Formula & Space group & Method & Remark & Magnetization M [Bohr magnetons per atom] \\
\hline
Ba1 N1 Pt1 & Cmcm, orthorhombic & r²SCAN+rVV10 & the magnetic order is undecided & 0.09 \\
C4 Fe1 Gd2 Mn1 & Amm2, orthorhombic & r²SCAN & - & 1.22 \\
Fe1 O6 Te1 V1 & Pm, monoclinic & PBE & - & 0.00 \\
K3 O2 Pt1 & C2/m, monoclinic & r²SCAN & the magnetic order is undecided & 0.17 \\
Cl3 Os2 Re1 S4 & I4/m, tetragonal & PBE & - & 0.00 \\
O4 Sb1 V1 & I41md, tetragonal & r²SCAN & - & 0.33 \\
C7 Ho3 Li5 N14 & C2/m, monoclinic & r²SCAN+rVV10 & 4f moments left out & 0.00 \\
Ni1 S1 Th1 & P4/nmm, tetragonal & r²SCAN & - & 0.00 \\
Al1 Li1 O6 V4 & C2/m, monoclinic & PBE+U & - & 0.00 \\
Bi2 F2 La1 Te2 & R-3m, rhombohedral & r²SCAN+rVV10 & - & 0.00 \\
Na2 O3 Ti1 & Imm2, orthorhombic & r²SCAN+rVV10 & - & 0.00 \\
KNaPbCl6 & P21 & r²SCAN+rVV10 & - & 0.00 \\
O2 U1 & Cmc21, orthorhombic & r²SCAN+U & the magnetic order is undecided & 0.67 \\
Fe9 O10 & P-1, triclinic & r²SCAN+U & - & 0.11 \\
Eu1 O6 Pb1 Ti2 & Cmmm, orthorhombic & r²SCAN & - & 0.00 \\
Hg1 Ni1 O2 & P63/mmc, hexagonal & r²SCAN+rVV10 & - & 0.00 \\
Ag1 N1 O2 & Imm2, orthorhombic & HSE06 & - & 0.00 \\
Cr1 La2 O6 & I-42m, tetragonal & PBE & - & 0.00 \\
Cr1 Mg3 S4 & Pm-3m, cubic & PBE & - & 0.50 \\
Ag2PtCl6 & R-3 & PBE & - & 0.00 \\
Cr1 O4 Pt1 & I41md, tetragonal & r²SCAN & - & 0.33 \\
KBaPdAs & Pnma & r²SCAN & - & 0.00 \\
TlB2F7 & P-6m2 & r²SCAN0 & - & 0.00 \\
Au6 S2 Te1 & P42/nnm, tetragonal & HSEsol & - & 0.00 \\